Computed values

- CoAu2Mo2Te5 in P-1: r2SCAN+rVV10 (remark: the magnetic order is undecided) net magnetic moment 0.10 μB/atom
- tantalum iron arsenide (TaFe2As3) in I4/mmm: r2SCAN+rVV10 (remark: the magnetic order is undecided) net magnetic moment 0.88 μB/atom
- CoNi4GeTe2 in R3m: DFT-r2SCAN (remark: the magnetic order is undecided) net magnetic moment 0.00 μB/atom
- CaUO4 in Pca21: DFT-r2SCAN net magnetic moment 0.00 μB/atom
- Ge3SiO8 in C2/m: DFT-r2SCAN net magnetic moment 0.00 μB/atom
- BaTiHO2 in P63/mmc: DFT-r2SCAN net magnetic moment 0.00 μB/atom
- iron scandium tantalum sulfide (FeSc2TaS6) in R3: r2SCAN+rVV10 net magnetic moment 0.30 μB/atom
- In2Al in P21/c: DFT-r2SCAN net magnetic moment 0.00 μB/atom
- iron aluminum silicide (Fe2AlSi) in P21: DFT-r2SCAN net magnetic moment 0.81 μB/atom
- GaGeBi2 in P3: r2SCAN+rVV10 (remark: the magnetic order is undecided) net magnetic moment 0.01 μB/atom
- bismuth aluminum telluride (BiAl3Te6) in P21/c: r2SCAN+rVV10 net magnetic moment 0.00 μB/atom
- Ca2GaSnN3 in Cmc21: DFT-r2SCAN net magnetic moment 0.00 μB/atom
- chromium ruthenium sulfide (Cr2RuS5) in Pmn21: r2SCAN+rVV10 (remark: the magnetic order is undecided) net magnetic moment 0.19 μB/atom
- MnNi2 intermetallic in I41/amd: DFT-r2SCAN (remark: the magnetic order is undecided) net magnetic moment 1.63 μB/atom
- zinc iron gold selenide (ZnFeAuSe3) in Pmn21: r2SCAN+rVV10 (remark: the magnetic order is undecided) net magnetic moment 0.00 μB/atom
- CdGaMoO4 in R3m: r2SCAN+U (remark: the magnetic order is undecided) net magnetic moment 0.43 μB/atom
- gallium fluoride (GaF3) in R-3c: DFT-r2SCAN net magnetic moment 0.00 μB/atom
- gallium tantalum nitride (GaTa3N6) in C2: DFT-r2SCAN net magnetic moment 0.00 μB/atom
- platinum boride (Pt3B2) in R-3c: DFT-r2SCAN net magnetic moment 0.00 μB/atom
- InGe3N3 in P63/m: DFT-r2SCAN net magnetic moment 0.00 μB/atom
- copper scandium aluminum oxide (Cu2ScAlO4) in P63/mmc: DFT-r2SCAN net magnetic moment 0.00 μB/atom
- ruthenium silicide (Ru7Si8) in Pm-3m: DFT-r2SCAN net magnetic moment 0.00 μB/atom
- nickel platinum oxide (Ni2PtO4) in P2221: r2SCAN+U net magnetic moment 0.00 μB/atom
- rhenium silicide (Re3Si) in R-3c: DFT-r2SCAN net magnetic moment 0.00 μB/atom
- HfNbNi2 intermetallic in Pmmn: DFT-r2SCAN net magnetic moment 0.00 μB/atom
- Ba2VO4 in P21/c: r2SCAN+U (remark: the magnetic order is undecided) net magnetic moment 0.14 μB/atom
- Co2RhSi in Pnma: DFT-r2SCAN net magnetic moment 0.00 μB/atom
- Be7O4N2 in P63/mmc: r2SCAN+rVV10 net magnetic moment 0.00 μB/atom
- Al3NTe3 in Imm2: r2SCAN+rVV10 net magnetic moment 0.00 μB/atom
- Ca2FeNbO6 in P1: DFT-r2SCAN net magnetic moment 0.00 μB/atom
- Rb2FeAl3 in Pmma: DFT-r2SCAN net magnetic moment 0.00 μB/atom
- magnesium fluoride (MgF2) in Cmce: DFT-r2SCAN net magnetic moment 0.00 μB/atom